DFT results

Q: What does PET-MAD-S 1.6 (machine-learned potential) give for LaAuZn2Si in Imm2 (+2.4% uniaxial strain along [100], other dimensions held)?
A: The energy relative to the unstrained structure is 4.510 meV/atom and the applied uniaxial stress (σ > 0 for tension) is 3.134 GPa.

Q: What does DFT (PBEsol) give for Ga2Al4P3As3 in Pm, no. 6 (-1% biaxial strain parallel to (001))?
A: The volume per atom is 21.2 Å³ per atom.

Task: estimate the DFT (r2SCAN) result for K2UBr6 in Fm-3m, no. 225.
Answer: largest single-site spin moment (m_max) 1.942 Bohr magnetons

Task: estimate the DFT (PBEsol) result for CuAgGaBO4 in I-4, no. 82 (lattice fixed to that of NaAgGaBO4).
Answer: calculated band gap 0.00 eV